Simulation summary

pyrite-type NiAs$_2$ in No. 205 | r²SCAN (remark: doubtful: it includes the strain energy of another functional's geometry) | total energy with respect to the C2/c structure -74.29 meV per atom
rutile SnO$_2$ | rigid-ion Morse (force field) | total energy with respect to the C2/c structure -400.2 meV per atom
anatase TiO2 in I41/amd | PBE (remark: doubtful: it includes the strain energy of another functional's geometry) | total energy with respect to the C2/c structure -43.84 meV per atom
O2 Sb1 in No. 225 | MS2 (remark: doubtful: it includes the strain energy of another functional's geometry) | total energy with respect to the C2/c structure 431.0 meV per atom
O2 Si1 in No. 180 | rigid-ion Morse (force field) (remark: doubtful) | total energy with respect to the C2/c structure 29.69 meV per atom
Hf2N2O in P21/m | r²SCAN | total energy with respect to the C2/c structure 38.84 meV per atom
post-perovskite MgGeO3 in Cmcm | RPBE (remark: doubtful: it includes the strain energy of another functional's geometry) | total energy with respect to the C2/c structure 151.6 meV per atom
rutile GeO$_2$ in No. 136 | rSCAN (remark: doubtful: it includes the strain energy of another functional's geometry) | total energy with respect to the C2/c structure -143.6 meV per atom
epsilon-VPO$_5$ in No. 9 | PBEsol | total energy with respect to the C2/c structure -53.76 meV per atom
NaSi in Pm-3m | r²SCAN (remark: doubtful: it includes the strain energy of another functional's geometry) | total energy with respect to the C2/c structure 541.8 meV per atom
Mn2 O4 Y1 in No. 88 | SevenNet-l3i5 (machine-learned potential) (remark: not the ground state) | total energy with respect to the C2/c structure 48.37 meV per atom